Q: What does HSE06@PBE give for tetragonal NaZnP (P4/nmm) (+1.5% uniaxial strain along [001])?
A: The calculated smallest direct gap is 1.783 eV.